Ag2Pd6S in Fm-3m, cubic / DFT (r2SCAN) / plasma frequency: 2.28 eV / RMS Fermi velocity: 3.21 ×10⁵ m/s / resistivity–mean free path product (ρλ): 36.4 ×10⁻¹⁶ Ω m²
CaSe6Sn4 in P1, triclinic / r2SCAN+rVV10 / calculated SOC-corrected minimum direct gap: 0.84 eV
AgGe2LaMg in I-4m2, tetragonal / DFT (r2SCAN) / ΔHf: -0.57 eV/atom
Ca4O9Ta2 in Pbcn, orthorhombic / r2SCAN shifted to the HSE06 gap / refractive index na at 589 nm: 1.94 / refractive index along the b axis at 589 nm: 1.94 / real part of the refractive index for E ∥ c at 589 nm: 1.87
Cu5PSn in P4/mmm, tetragonal / DFT (r2SCAN) / elastic tensor component C11: 192 GPa / elastic tensor component C12: 84.3 GPa / elastic tensor component C13: 105 GPa / elastic tensor component C33: 172 GPa / elastic tensor component C44: 52.1 GPa / elastic tensor component C66: 38.1 GPa
C4CaMg3O12 in R32, rhombohedral / DFT (r2SCAN) / E_hull: 5 meV per atom / cohesive energy: 5.85 eV/atom / volumetric mass density: 2.89 g/cm^3 [experiment: density = 2.88 g/cm³ (huntite, X-ray)]
Ba3NaO9Ru2 in P63/mmc, hexagonal / DFT (r2SCAN) / average spin moment per Ru atom including induced moments: 2.4 μB
CaF5W in C2/c, monoclinic / r2SCAN+U / average net Bader charge per Ca atom: 1.71 e / average net Bader charge per W atom: 2.24 e / average net Bader charge per F atom: -0.79 e
BiPt9Y2 in P4/mmm, tetragonal / DFT (r2SCAN) / average net Bader charge per Y atom: 1.81 e / average net Bader charge per Pt atom: -0.52 e / average net Bader charge per Bi atom: 1.06 e
Ba6Br3P2Rh in C2/m, monoclinic / r2SCAN+rVV10 / electron DOS effective mass: 3.2 m₀ / CB effective density of states at 300 K: 1.4e+20 cm^-3 / E_CB2 − E_CB1: 0.12 eV / effective mass of a hole (m*h): 6.6 m₀ / density of states effective mass of holes: 12 m₀ / valence-band effective DOS at 300 K: 1.1e+21 cm^-3
La2SnCl2 in P-3m1 / r2SCAN+rVV10 / electron effective mass m*: 0.46 m₀
Br6CaKU in P-31c, trigonal / r2SCAN+U / U local moment: 2.79 μB
GaLa3Ni8 in R3m, rhombohedral / DFT (r2SCAN) / unscreened free-electron (Drude) plasma energy: 2.40 eV / lowest bare plasma energy over all polarisations: 1.75 eV / lowest plasmon frequency: 12.91 eV / solar absorptivity of the opaque material: 42 % / VLT (10 nm film): 19 % / width of the energy range where the principal components of Re ε differ in sign: 0.00 eV
Ca3LaSe4 in Cmmm, orthorhombic / r2SCAN+rVV10 / VLT (10 nm film): 92 % / width of the energy range where the principal components of Re ε differ in sign: 0.00 eV / mean ε2 over 800–2500 nm (interband only, no Drude term): 0.66
F12HgRb2Zn3 in P21/m, monoclinic / hybrid DFT (HSE06) / calculated band gap in one spin channel: 5.36 eV
Co2Ni3 in R-3m, rhombohedral / DFT (r2SCAN) / average QTAIM atomic volume of Co: 10.5 Å3 / average QTAIM atomic volume of Ni: 10.7 Å3